DFT results

CdCu₄Ti (F-43m, cubic) by MACE-MPA-0 (machine-learned potential) -> G_Hill 50.87 GPa, Hill-averaged Young's modulus 132.5 GPa, C11 163.6 GPa, C12 86.05 GPa, C44 60.98 GPa, Poisson's ratio (Voigt–Reuss–Hill average) 0.303
HfCa₂S₄ (Pbam, orthorhombic) by PET-OMAD-S (machine-learned potential) -> G_Hill 30.61 GPa, Hill-averaged Young's modulus 78.56 GPa, Poisson's ratio (Voigt–Reuss–Hill average) 0.283, longitudinal wave velocity of the polycrystalline aggregate 4.911 km/s, polycrystalline transverse sound velocity 2.700 km/s, Debye temperature Θ_D from the average sound velocity 320.4 K
Hf2OsPdP2 (P-4m2) by DFT-r2SCAN -> G_Hill 53.66 GPa, Hill-averaged Young's modulus 145.8 GPa, C11 263.0 GPa, C12 114.4 GPa, C13 145.3 GPa
ZnHgMgS₃ (Imm2, orthorhombic) by SevenNet-l3i5+D3(BJ) (machine-learned potential) -> G_Hill 16.91 GPa, Hill-averaged Young's modulus 46.52 GPa, Poisson's ratio (Voigt–Reuss–Hill average) 0.375, longitudinal wave velocity of the polycrystalline aggregate 4.214 km/s, polycrystalline transverse sound velocity 1.884 km/s, Debye temperature Θ_D from the average sound velocity 224.3 K